Computed values

cubic antiperovskite Ca3SbN
functional: diffusion Monte Carlo on cohesion (with LDA's fixed nodes)
DMC cohesive energy: 3.78 eV per atom

NiCoCl4 (space group Imma)
functional: r2SCAN+U
magnetization M: 0.83 μ_B/atom